Simulation summary

formula & space group & case & functional & remark & result \\
\hline
ScAl7N8 & Cm & Re on Al's site, an ordered alloy, on the 2a site with 4 N neighbours at a mean 1.91 Å & r²SCAN with HSE06 band edges & spin-orbit coupling matters here, and is left out; less sure for a partly filled d or f shell; the host's gap may be too narrow & transition level above valence band (+2/+1) 2.42 eV; transition level below conduction band (+2/+1) 2.92 eV; transition level above valence band (+1/0) 3.37 eV; transition level below conduction band (+1/0) 1.98 eV; transition level above valence band (0/-1) 3.97 eV; transition level below conduction band (0/-1) 1.38 eV \\
cubic Y$_{2}$O$_{3}$ & - & Hf–O complex (Hf$_{Y}$–O$_{i}$), in its lowest form at each charge & DFT (r2SCAN) & one charge would lose its carrier to a band; not checked against measurements & transition level above valence band (-1/-2) 4.78 eV; pressure coefficient of the transition level's height above the valence band (-1/-2) 23 meV/GPa; pressure coefficient of the transition level's depth below the conduction band (-1/-2) 4 meV/GPa \\
β-Ga2O3 & C2/m & Ca on Ga's site next to a vacancy of Ga, on the Ga site with 4 O neighbours at a mean 1.84 Å and the Ga site with 4 O neighbours at a mean 1.84 Å, net spin 4 μB at charge +2 and 3 μB at charge +1, in a metastable form at charge +1 & DFT (r2SCAN) & it has rearranged away from the named sites; one charge is never the lowest (negative U); the same atoms are lower as another defect; the spin is unsure; one charge would lose its carrier to a band; this method missed its lab check & transition level above valence band (+2/+1) -0.06 eV; transition level below conduction band (+2/+1) 3.08 eV \\
monoclinic ZrO2 & P21/c & Ga on Zr's site next to interstitial F, in its lowest form at each charge & hybrid DFT (HSE06) & not checked against measurements & transition level above valence band (0/-2) 2.10 eV; pressure coefficient of the transition level's height above the valence band (0/-2) -17 meV/GPa; pressure coefficient of the transition level's depth below the conduction band (0/-2) 14 meV/GPa \\
AlN & - & C–C complex (CN–CN), in its lowest form at each charge & DFT (r2SCAN) & not checked against measurements & transition level above valence band (0/-1) 1.24 eV; pressure coefficient of the transition level's height above the valence band (0/-1) 10 meV/GPa; pressure coefficient of the transition level's depth below the conduction band (0/-1) 33 meV/GPa \\
Si$_{2}$CN$_{4}$ & Aea2, no. 41 & Nb at the C position (NbC) & hybrid DFT (HSE06) & less sure for a partly filled d or f shell; the carriers may be the host's own; a charge may not be stable; the host's gap may be too narrow; this method missed its lab check & transition level above valence band (-1/-3) 4.47 eV; transition level below conduction band (-1/-3) 1.31 eV \\
Ga7AlAs8 & F-43m & Rh on Al's site, an ordered alloy & r²SCAN with HSE06 band edges & spin-orbit coupling matters here, and is left out; less sure for a partly filled d or f shell; a charge may not be stable; a lower state may be missing & transition level above valence band (+2/+1) 0.04 eV; transition level below conduction band (+2/+1) 1.44 eV \\
ordered AlSb$_{0.125}$As$_{0.875}$ & F-43m, no. 216 & C interstitial (C$_{i}$), an ordered alloy & r²SCAN with HSE06 band edges & a lower state may be missing & transition level above valence band (+1/0) 0.35 eV; transition level below conduction band (+1/0) 1.30 eV \\